| formula | space group | system | functional | result |
|---|---|---|---|---|
| AgAuCuVTe4 | P222 | - | HISS | S-wave velocity of the polycrystalline material 1.405 km s⁻¹; Debye temperature derived from elastic moduli 149.0 K |
| Sn4S7Se | R3m | at 6 GPa | HSE06 | calculated direct band gap 1.596 eV |